Cs2Cu2CrTe4 (C2/m); DFT (PBEsol); density of states within about 0.4 eV of the Fermi level: 0.399 states/eV per atom; spin polarisation near the Fermi level: 22.14 %; largest spin moment on one atom: 3.047 μB
SrAu2Ga2 (P4/nmm), neutral gold vacancy defect (4-fold site), 30-atom cell; hybrid DFT (HSE06); density of states within about 0.4 eV of the Fermi level: 0.392 states/eV per atom
RuRh4Al5 (P4/mmm); optB88-vdW; density of states within about 0.4 eV of the Fermi level: 0.262 states/eV per atom
Hf3Pd4Si4 (Immm), substitutional germanium on the silicon site (next to 6 Hf, 2 Pd and 1 Si), 12.5% Ge; DFT (PBEsol); density of states within about 0.4 eV of the Fermi level: 0.329 states/eV per atom
WPd12Sn3 (P4/mmm), neutral palladium vacancy defect (site 5 of 5), 32-atom cell; DFT (PBEsol); density of states within about 0.4 eV of the Fermi level: 0.523 states/eV per atom
Ti3Nb3Ge4 (Amm2); OFR2; density of states within about 0.4 eV of the Fermi level: 0.450 states/eV per atom
Ti2CrIr (Fm-3m), V substituting for Cr, 25% V; HLE17 (remark: doubtful); density of states within about 0.4 eV of the Fermi level: 0.846 states/eV per atom; spin polarisation near the Fermi level: -49.03 %; net spin moment of the cell: 5.598 μB; largest spin moment on one atom: 3.465 μB
Ca3Mg3In8 (C2/m); HLE17; density of states within about 0.4 eV of the Fermi level: 0.373 states/eV per atom
Ru4RhAl5 (P4/mmm), substitutional gold on the ruthenium site (site 1 of 2), 1 in 16; DFT (PBEsol); density of states within about 0.4 eV of the Fermi level: 0.552 states/eV per atom
SrCuSb (P6_3/mmc); hybrid DFT (HSE06); density of states within about 0.4 eV of the Fermi level: 0.075 states/eV per atom
VW4CN4 (P3m1), substitutional phosphorus on the nitrogen site (site 4 of 4), 1 in 16; DFT (r2SCAN); density of states within about 0.4 eV of the Fermi level: 0.355 states/eV per atom
Co2CuSi2 (P4/mbm), substitutional gold on the cobalt site, 1 in 12; r2SCAN+rVV10; density of states within about 0.4 eV of the Fermi level: 0.315 states/eV per atom